Simulation summary

## LiCd in P4/mmm
DFT-LDA results
bulk modulus B0: 43 GPa

## hafnium orthosilicate in Cmmm, no. 65, (010) face, 9.8 Å thick film
r2SCAN meta-GGA results
ionisation energy: 7.02 eV

## delafossite LaCuO2, neutral copper vacancy (VCu), 28-atom supercell, -1.5% in-plane biaxial strain, (0001)-oriented in the ordered crystal's frame
GGA-PBE results
calculated widest DOS gap near the Fermi level EF: 2.905 eV
calculated energy gap between occupied and unoccupied states: 0.000 eV

## Au2ZnSiO4 in P-3m1, no. 164
PBE+D3(BJ) results
heat of formation: -0.96 eV/atom

## Ti4Cu2O in F-43m, no. 216, lithium-for-copper substitution (LiCu) (6-fold site), 1 in every 8 substituted
GGA-PBEsol results
a: 11.33 Å
⟨dNN⟩ (dopant site, 6-fold coordination): 2.449 Å
ΔV_atom/V_atom: 0.179 %

## gallium(II) selenide, neutral gallium vacancy (VGa) in a sheet, 36-atom supercell
PBE+D3 results
remark: doubtful
cell spin magnetic moment: 0.433 μB
largest atomic spin magnetic moment: 0.019 μB

## BaCaSb4 in Pm, no. 6, neutral antimony vacancy (VSb) (site 3 of 4), 24-atom supercell
revPBE+D3(BJ) results
average DOS within approximately ±0.4 eV of the Fermi level: 0.298 states/eV per atom

## rutile-type silicon dioxide, neutral silicon vacancy (VSi), 24-atom cell, O-rich growth conditions
r2SCAN meta-GGA results
remark: doubtful: it includes the strain energy of another functional's geometry
formation energy: 6.13 eV

## TiVSi4 in P2/c, no. 13, (001) face, 8.1 Å thick film
revPBE results
work function Φ: 3.86 eV

## Pt2GeSi, (100) film, about 10 Å thick ({110} on the underlying tetragonal axes), with Sn for the outermost Ge
GGA-PBEsol results
average DOS within approximately ±0.2 eV of the Fermi level: 0.247 states/eV per atom

## Mg7Ti in P-6m2, no. 187, lithium-for-magnesium substitution (LiMg) (site 1 of 3), 1 in every 21 substituted
GGA-PBE results
substitution energy E_sub: 0.09 eV

## Sr3AsCl3 in Pm-3m, no. 221, neutral chlorine vacancy (VCl), 28-atom supercell
GGA-PBEsol results
cell spin magnetic moment: 1 μB
largest atomic spin magnetic moment: 0.026 μB

## La2PtAuAl6 in Cm, no. 8
MACE-MPA-0 (machine-learned potential) results
average volume per atom: 20.7 A^3/atom

## ZnCdTe2 in P-4m2, no. 115
GGA-PBE results
highest zone-center phonon frequency of the computed cell: 163.3 cm-1
CdTe–ZnTe mixing energy (F-43m endmembers as reference): 10.69 meV atom⁻¹

## VTiCN in R3m, no. 160, (11-20) face, 7.4 Å thick film
GGA-PBEsol results
work function Φ: 3.78 eV

## Sc6InSnC2 in Fm-3m
GGA-PBEsol results
remark: doubtful
average DOS within approximately ±0.4 eV of the Fermi level: 0.332 states/eV per atom

## TiMoC in P3m1
GGA-PBE results
a: 3.014 Å
cell length c: 4.820 Å
ρ: 6.824 g cm⁻³
nearest-neighbor distance averaged over all atoms: 2.119 Å
closest atom–atom distance: 2.116 Å

## TiVO4 in Cmmm, no. 65, (100) face, 12.9 Å thick film
GGA-PBE results
work function Φ: 5.64 eV

## VTaO4 in F222, no. 22
r2SCAN meta-GGA results
magnetic moment per atom: 0.33 μB per atom

## SnHfGe2 in R3m, no. 160
GGA-PBE results
a: 4.345 Å
cell length c: 21.65 Å
ρ: 6.227 g cm⁻³
nearest-neighbor distance averaged over all atoms: 2.670 Å
closest atom–atom distance: 2.653 Å

## Al3P2As in P3m1, no. 156, (11-20) face, 9.8 Å thick film
r2SCAN meta-GGA results
E_vac − E_CBM: 4.64 eV

## WMoTe4 in Pmn2_1, no. 31, nanosheet, 2L
PBE+D3(BJ) results
cleavage energy Ecl: 0.59 J m-2

## ceria (CeO2) in Fm-3m, neutral O vacancy, 24-atom cell
GGA-PBE results
cell spin magnetic moment: 2 μB
largest atomic spin magnetic moment: 0.290 μB

## hafnium(IV) telluride in P-3m1, no. 164
PBE+D3(BJ) results
heat of formation: -0.82 eV/atom